Calculated properties

Q: What does r2SCAN give for LiCu<sub>2</sub>GaS<sub>4</sub> (space group I-4)?
A: The least plasma energy over polarisations is 2.68 eV, the ratio of the second-greatest to the greatest of the three principal plasma energies is 0.87, the share of sunlight that a flat surface absorbs is 64 %, the transmittance of daylight through a film 200 nm thick is 13 %, the plasmonic quality −ε1/ε2 at 555 nm is 0.00 and the reflectance at 555 nm is 6 %.

Q: What does PBEsol give for YSc<sub>6</sub>Se<sub>8</sub> (space group Fm-3m) (wavelength: 633, thickness: 10)?
A: The least plasma energy over polarisations is 4.22 eV, the ratio of the second-greatest to the greatest of the three principal plasma energies is 1, the reflectance at 633 nm is 13 %, the plasmonic quality −ε1/ε2 at 633 nm is 0.00, the lightness L* is 52 and the redness a* is -5.

Q: What does r2SCAN give for Li<sub>3</sub>MgHf<sub>12</sub>N<sub>16</sub> (space group C2/m)?
A: The least plasma energy over polarisations is 1.59 eV, the ratio of the second-greatest to the greatest of the three principal plasma energies is 1, the share of sunlight that a flat surface absorbs is 44 %, the transmittance of daylight through a film 10 nm thick is 80 %, the plasmonic quality −ε1/ε2 at 633 nm is 1.06 and the reflectance at 633 nm is 63 %.

Q: What does r2SCAN give for Li3CaY12O12N4 (space group Im-3m)?
A: The least plasma energy over polarisations is 4.00 eV, the ratio of the second-greatest to the greatest of the three principal plasma energies is 1, the share of sunlight that a flat surface absorbs is 37 %, the transmittance of daylight through a film 10 nm thick is 90 %, the plasmonic quality −ε1/ε2 at 633 nm is 2.16 and the reflectance at 633 nm is 69 %.

Q: What does r2SCAN give for SrCaNi2H6 (space group P4/nmm)?
A: The least plasma energy over polarisations is 3.63 eV, the ratio of the second-greatest to the greatest of the three principal plasma energies is 1, the share of sunlight that a flat surface absorbs is 47 %, the transmittance of daylight through a film 200 nm thick is 1 %, the plasmonic quality −ε1/ε2 at 555 nm is 0.00 and the reflectance at 555 nm is 18 %.

Task: estimate the r2SCAN result for K<sub>6</sub>AlO<sub>3</sub> (space group C2/m) (wavelength: 633, thickness: 10).
Answer: least plasma energy over polarisations 1.66 eV, ratio of the second-greatest to the greatest of the three principal plasma energies 0.83, reflectance at 633 nm 64 %, plasmonic quality −ε1/ε2 at 633 nm 2.02, lightness L* 71 and redness a* 10

Task: estimate the r²SCAN+rVV10 result for PbPt<sub>2</sub>O<sub>4</sub> (space group P-1) (wavelength: 633, thickness: 10).
Answer: least plasma energy over polarisations 1.58 eV, ratio of the second-greatest to the greatest of the three principal plasma energies 0.41, reflectance at 633 nm 30 %, plasmonic quality −ε1/ε2 at 633 nm 0.00, lightness L* 57 and redness a* 7

Task: estimate the r2SCAN result for CaInO<sub>2</sub> (space group R-3m).
Answer: least plasma energy over polarisations 0.71 eV, ratio of the second-greatest to the greatest of the three principal plasma energies 1, share of sunlight that a flat surface absorbs 71 %, transmittance of daylight through a film 10 nm thick 91 %, plasmonic quality −ε1/ε2 at 633 nm 0.00 and reflectance at 633 nm 10 %